{"compound": "Zn vacancy with added 2 H near the interface of amorphous Al2O3 on amorphous InGaZn4O7", "system": "distance from interface 1 into the amorphous InGaZn4O7: 2.4 Å", "method": "HSE", "remark": "one site in one model; shallow levels aren't counted", "thermodynamically stable charge state with E_F at the valence band maximum of amorphous InGaZn4O7 [e]": 1, "stable charge state at the CBM of amorphous InGaZn4O7 [e]": 0.00}
{"compound": "H added to a Zn vacancy near the interface of amorphous HfO2 on amorphous InGaZn4O7", "system": "distance from interface 1 into the amorphous InGaZn4O7: 2.2 Å", "method": "HSE", "remark": "one site in one model; shallow levels aren't counted; the passivant doesn't stay bonded at the defect; the defect moves or rebonds away from this site; includes a wider rearrangement of the stack; its depth differs with its charge", "thermodynamically stable charge state with E_F at the valence band maximum of amorphous InGaZn4O7 [e]": 3, "stable charge state at the CBM of amorphous InGaZn4O7 [e]": -1}